DFT results

formula & system & theory & remark & result \\
\hline
otherwise H-covered 3C-SiC(001)-2×1 & band of the C-C stretch of CH bonded to C and Si (one mode per cell) at the reacting site after the step C2H2(g) → C2H2* (at the two atoms of one dimer (bare Si and bare Si)), 1.5 nm² per periodic cell & DFT (PBEsol) & not checked against measurements; the product may have lower forms; rough, from few k-points & sum of the two in-plane components of the infrared intensity per cell 0.0 km/mol \\
Si(001)-2×1 with all other surface sites capped by H & band of the antisymmetric deformation of SiH3 bonded to Si (mixed with the antisymmetric deformation of SiH3 bonded to Ge; 2 modes per cell) at the reacting site after the step Si2H6(g) → SiH3* + SiH3* (at neighbouring atoms of two dimers in one row (bare Si and bare Ge)), 2.4 nm² per periodic cell & rev-vdW-DF2 & not checked against measurements; the product may have lower forms & per-cell infrared absorption intensity for light polarized normal to the surface 3.8 km/mol \\
β-Si3N4(0001) surface terminated with 6.0 NH2 and 6.0 NH per nm² & band of the N-H stretch of hydrogen-bonded NH bonded to two Si (the lower in wavenumber of 2 such; one mode per cell) at the reacting site after the step N-H* + SiMe3Cl → N-SiMe2Cl* + CH4, 1.5 nm² per periodic cell & HSE06-D3(BJ) & not checked against measurements; the product may have lower forms & per-cell infrared absorption intensity for light polarized normal to the surface 88 km/mol \\
a-SiO2 with 4.1 surface OH sites per nm² & band of the rock of CH3 bonded to N (the higher in wavenumber of 2 such; 3 modes per cell) at the reacting site before the step O-H* + O-Hf(NEtMe)3* → (O)2Hf(NEtMe)2* + HNEtMe (earlier: Hf(NEtMe)4 binds at O-H and loses NEtMe as HNEtMe), 1.5 nm² per periodic cell & rev-vdW-DF2 & not checked against measurements; one small patch, and a learned potential made the glass & per-cell infrared absorption intensity for light polarized normal to the surface 18 km/mol \\
NH2/NH3-terminated AlN(0001) (3:1 ratio, all surface Al atoms capped) & band of the scissor of NH2 bonded to Al (the lower in wavenumber of 2 such; 6 modes per cell), 1.0 nm² per periodic cell & DFT (PBEsol) & not checked against measurements; the slab has an unscreened polarization field; rough, from few k-points & sum of the two in-plane components of the infrared intensity per cell 82 km/mol \\
hydroxylated α-Al2O3(0001), with 15.3 bridging OH per nm² & band of the bend of OH bonded to two Al (the 3rd highest in wavenumber of 3 such; one mode per cell) at the reacting site before the step O-H* + MoCl5 → O-MoCl4* + HCl, 1.4 nm² cell & DFT (PBEsol) & not checked against measurements; less sure, as it couples to atoms that were held; rough, from few k-points & sum of the two in-plane components of the infrared intensity per cell 640 km/mol \\
hydroxylated monoclinic HfO2(-111), with 2.3 terminal OH and 2.3 bridging OH per nm² & band of the antisymmetric C-H stretch of CH3 bonded to C (2 modes per cell) at the reacting site after the step OH* + EtSH → SEt* + H2O, 1.3 nm² cell & r2SCAN+rVV10 & not checked against measurements; the product may have lower forms & per-cell infrared absorption intensity for light polarized normal to the surface 22 km/mol \\
H/Ge(110) (H-capped everywhere but the reacting site) & band of the bend of GeH bonded to three Ge (4 modes per cell) at the reacting site before the step H2S(g) → SH* + H* (at two bonded surface atoms (bare Ge and bare Ge)), 1.4 nm² per periodic cell & DFT (PBEsol) & not checked against measurements & per-cell infrared absorption intensity for light polarized normal to the surface 1.7 km/mol \\
Ru(0001) with no preadsorbed species & band of the torsion of CH3 bonded to Ru and Si (2 modes per cell) at the reacting site before the step Cl* + SiMe3* → SiMe3Cl (earlier: SiMe3Cl dissociates at its bond to Cl), 1.0 nm² per periodic cell & r2SCAN+rVV10 & not checked against measurements & per-cell infrared absorption intensity for light polarized normal to the surface 7.2 km/mol \\